{"formula": "BaPd2Ge2", "sg": "#139", "case": "(103) face", "xc": "DFT-PBEsol", "work function Φ [eV]": 3.32}
{"formula": "LiCaZn3Al4", "sg": "#123", "case": "(113) face", "xc": "DFT-PBEsol", "work function Φ [eV]": 3.54}
{"formula": "Hf2Ta2CN3", "sg": "#166", "case": "(01-15) face", "xc": "DFT-r2SCAN", "work function Φ [eV]": 3.36}
{"formula": "Pt5ZnAs", "sg": "#123", "case": "(001) face", "xc": "DFT-r2SCAN", "work function Φ [eV]": 5.26}
{"formula": "BaAu2Ga2", "sg": "#139", "case": "(116) face", "xc": "r2SCAN+rVV10", "work function Φ [eV]": 3.29}
{"formula": "CaRhIr", "sg": "#74", "case": "(001) face", "xc": "DFT-r2SCAN", "work function Φ [eV]": 3.68}
{"formula": "MoZnGa3", "sg": "#166", "case": "(21-31) face", "xc": "DFT-r2SCAN", "work function Φ [eV]": 4.16}
{"formula": "MgBeBN", "sg": "#194", "case": "(10-10) face", "xc": "DFT-r2SCAN", "work function Φ [eV]": 3.39}
{"formula": "Y2Os3In", "sg": "#166", "case": "(0001) face", "xc": "DFT-r2SCAN", "work function Φ [eV]": 3.25}
{"formula": "Cu3Zn2S5", "sg": "#160", "case": "(11-20) face", "xc": "DFT-r2SCAN", "work function Φ [eV]": 6.00}
{"formula": "TiRe4N3", "sg": "#194", "case": "(0001) face", "xc": "DFT-r2SCAN", "work function Φ [eV]": 5.82}
{"formula": "Pt5Zn4Ga", "sg": "#65", "case": "(511) face", "xc": "r2SCAN+rVV10", "work function Φ [eV]": 5.09}
{"formula": "Nb2RhC", "sg": "#166", "case": "(10-17) face", "xc": "DFT-PBEsol", "work function Φ [eV]": 4.00}
{"formula": "BaCaN4", "sg": "#12", "case": "(111) face", "xc": "DFT (LDA)", "work function Φ [eV]": 1.91}
{"formula": "B2CN", "sg": "#51", "case": "(013) face", "xc": "DFT-r2SCAN", "work function Φ [eV]": 4.02}
{"formula": "MnCo2Ga4", "sg": "P4/mmm", "case": "(102) surface", "xc": "DFT-r2SCAN", "work function Φ [eV]": 4.55}